According to PW91, Pb₂TiSnO₆ in #225 (remark: doubtful: it includes the strain energy of another functional's geometry) has an energy of formation of -1.84 eV/atom.

At the DFT (PBEsol) level, CuAsSe2 in I-42d shows an energy of formation of 0.04 eV/atom. When CuAsSe2 (phase not stated) is measured, the formation enthalpy is -73.8 kJ/mol (298 K, EMF).

According to DFT (PBE), ZrCoGe2 in Pmc21 (remark: doubtful: it includes the strain energy of another functional's geometry) has an energy of formation of -0.25 eV/atom.

At the AM05 level, HfZr₂MoB₈ in #47 (remark: doubtful: it includes the strain energy of another functional's geometry) shows an energy of formation of -0.96 eV/atom.